First-principles data

[DFT-HSE06] Rb2KYF6 (P21/c, #14), V_F^0 (site 2 of 3), 40-atom supercell: maximum displacement of a host atom from its unrelaxed position = 0.143 Å
[DFT-PBEsol] In5NP3As (R3m, #160): isotropic shear modulus μ (Hill approximation) = 29.01 GPa, E_VRH = 76.35 GPa, elastic stiffness constant C11 = 110.1 GPa, elastic stiffness constant C12 = 49.59 GPa, elastic stiffness constant C13 = 42.89 GPa, elastic stiffness constant C33 = 133.1 GPa
[r²SCAN+SOC] Cs4HBr3 (Cmmm, #65), Te_Br (site 1 of 2), x_Te = 16.7% (remark: doubtful: the moment doesn't fit the electron count, so bands are partly filled on this k-mesh): net spin magnetic moment per cell = 0.646 μ_B, max. atomic spin moment ms = 0.288 μ_B, maximum absolute m_orb over all atomic sites = 0.065 μ_B
[WC] ordered CuIn0.5Al0.5S2 (I-42m, #121) (remark: doubtful: it includes the strain energy of another functional's geometry): ΔHf = -0.7 eV atom⁻¹
[DFT-r2SCAN] ordered CsNa1.5Li0.5As (Pm, #6), Pb_Na (next to 3 As, 1 Li and 2 Na), substitution level 1/12: ΔE_sub = 0.8 eV
[DFT-HSE06] SrRu4Sb12 (Im-3, #204), Bi_Sb, substitution level 1/24: average DOS within approximately ±0.4 eV of the Fermi level = 0.480 states/eV per atom
[DFT (LDA)] AuAgIn (I4mm), (110) surface, 11.2 Å film: WF = 4.5 eV
[DFT-PBEsol] BaAu2SnSeS3 (P1, #1): effective mass of electrons = 0.40 m_e
[DFT-r2SCAN] TiNi4Au (F-43m, #216), V_Ti^0, 24-atom supercell, referenced to the pure elements: energy of formation = 4.6 eV
[PET-OMat-S (machine-learned potential)] Ag2Te2Se(100) (C2/m, #12), 6.9 Å thick film: surface formation energy = 0.3 J m-2
[BEEF-vdW] Ir2AuSi2(101) (I4/mmm, #139), 6.9 Å thick film (remark: doubtful: it includes the strain energy of another functional's geometry): surface formation energy = 1.9 J m-2
[DFT-HSE06] PbSn4S5(100) (I4, #79), 18.3 Å thick film: surface formation energy = -0.1 J m-2
[DFT-HSE06] V5Mo(100) (C2/m, #12), 11.0 Å thick film (remark: doubtful: it includes the strain energy of another functional's geometry): surface formation energy = 2.9 J m-2
[DFT-HSE06] KScSe2(11-20) (R3m, #160), 5.9 Å thick film: computed minimum vertical band gap = 2.345 eV
[WC] NaAgF6 (R-3, #148), K_Na, substitution level 1/4: computed maximum gap around the Fermi energy = 1.564 eV, computed HOMO-LUMO gap = 1.564 eV
[DFT-r2SCAN] BaAuIn2Si (Fmm2): volume per atom = 25 A^3/atom